DFT results

Crystal, Case, Method, Remark, Result
Si vacancy near the interface of SiO2 on the (11-20) face of 4H-SiC, "2.3 Å into the 4H-SiC from interface 1, at a site bonded to 4 C", DFT-HSE06, one site in one model; the defect moves or rebonds away from this site; a broken-symmetry spin state, "total spin magnetization in charge state 0 0.00 Bohr magnetons; shortest C–C internuclear distance across the vacancy with defect charge q = 0 1.53 Å; max. Hirshfeld spin per atom (C, q = 0) 0.45 Bohr magnetons"
a shorted capacitor of polar (Pca21) Hf0.5Zr0.5O2 (001) between Mo(110) electrodes, "8 cation planes thick, ordered alloy, bcc Mo strained to fit the film, abrupt single-domain model, polarization counted from cubic fluorite, with Pt in place of the metal of the electrode's first plane at its top interface, polarized away from the top interface", LDA on r2SCAN+rVV10 geometries, not checked against measurements; an electrode reconstructed, shift of the electron Schottky barrier at the upper interface relative to the unmodified interface 0.61 eV